Computed values

- hexagonal graphite (carbon): DFT (PBEsol) (remark: doubtful: it includes the strain energy of another functional's geometry) energy relative to the R-3m (form 1) structure -1.89 meV/atom
- PbBr2 (space group P-3m1): LDA (VWN) (remark: doubtful: it includes the strain energy of another functional's geometry) energy relative to the R-3m (form 1) structure 0.080 meV/atom